r2SCAN+U gives Ti2MnCaO6 (space group R3, rhombohedral) a net magnetic moment μ of 0.00 Bohr magnetons per atom.

r²SCAN gives Mg2CaP2(10-11) (space group P-3m1, trigonal) a surface energy γ of 0.67 J/m².

r²SCAN gives LaAl3O6 (space group C2/c) a theoretical density of 4.02 g/cm^3, an energy above the lowest-energy combination of other phases of 103 meV per atom and a cohesion energy of 6.53 eV atom⁻¹.

r²SCAN predicts that Ga11Co4Mn9(001) (space group C2/m, monoclinic) has a surface energy γ of 1.21 J/m².